Simulation summary

Crystal & Symmetry & System & Functional & Remark & mh* (harmonic average over directions) [m₀] \\
\hline
Cs3Rb2CuBiSb & R3m & - & DFT (PBEsol) & - & 0.971 \\
Si2CN4 & Aea2 & +0.5% uniaxial strain along [010] & GFN1-xTB (tight binding) & doubtful & 2.682 \\